Computed values

Pr2IrAg in P2_1/m by r²SCAN → K0 66 GPa
Hf2GeTe2 in Pnma by r2SCAN+D4 → K0 84 GPa